Simulation summary

Crystal	Space group	Method	Mixing energy relative to Cu2HgGeS2Se2 and Cu2HgSiS2Se2 in the C2 structure [meV atom⁻¹]
triclinic Cu4Hg2SiGeS4Se4	P1	DFT-r2SCAN	1.076